Calculated properties

- YInOSe2 (space group P4/nmm): r2SCAN lowest optical phonon frequency at Γ (imaginary shown as negative) 26.34 cm^-1
- LaNiBi (space group F-43m), under +3.6% shear between [001] and [110]: PBEsol lowest optical phonon frequency at Γ (imaginary shown as negative) 108.8 cm^-1